First-principles data

A neutral vacancy on the zirconium sublattice (VZr) in ordered Zr0.5Ti0.5Fe [P4/mmm, tetragonal] (32-atom supercell, referenced to the pure elements) was studied in GGA-PBEsol, where its formation energy equals 2.93 eV.
A neutral vacancy on the nitrogen sublattice (v_N) (site 3 of 4) in Hf5VC2N4 [P3m1, trigonal] (48 atoms per supercell) was studied in r²SCAN (remark: doubtful: the cells may differ in a second way, such as a distortion that only some of them made, so their differences needn't come from the stated change), where its density of states within about 0.4 eV of the Fermi level equals 0.291 states/eV per atom.
Within PET-OMat-S (machine-learned potential), V2Fe [P-3m1, trigonal] is found to have a formation energy of -0.16 eV/atom.
Within SevenNet-l3i5+D3(BJ) (machine-learned potential), RbKPtTe2 [Imm2] is found to have a shear modulus (Hill average) of 9.42 GPa, a Young's modulus (Hill average) of 25.37 GPa, a Poisson's ratio (Hill average) of 0.347, a longitudinal speed of sound in a polycrystal of 2.635 km/s, a transverse speed of sound in a polycrystal of 1.274 km/s and an elastic Debye temperature of 133.0 K.